Calculated properties

Formula; System; Functional; Remark; Enthalpy of reaction at 298 K [eV]
reaction Ru(cymene)(tmm)(g) + 14 HCHO(g) → Ru(s) + 7 C2H2(g) + 14 CO(g) + 17 H2(g); cymene: p-cymene, tmm: trimethylenemethane; CCSD(T) with measured sublimation enthalpies; -; 14.83
the reaction Mo(PF3)6(g) + 4 SiH2I2(g) → MoSi2(s) + 2 SiI4(g) + 6 PF3(g) + 4 H2(g); -; ωB97M-V with measured sublimation enthalpies and rev-vdW-DF2's formation energy of the solid; this method missed its lab check; 0.63
reaction Ru(CO)5(g) + Al(CH3)3(g) → RuAl(s) + 3/2 C2H6(g) + 5 CO(g); -; CCSD(T) with measured sublimation enthalpies and rev-vdW-DF2's formation energy of the solid; -; -0.16
reaction Ni(iPr-amd)2(g) + 2 SiH3CH3(g) → NiSi2(s) + 7 C2H2(g) + 4 HCN(g) + 14 H2(g); iPr-amd: N,N'-diisopropylacetamidinate; ωB97M-V with measured sublimation enthalpies and rev-vdW-DF2's formation energy of the solid; this method missed its lab check; 24.09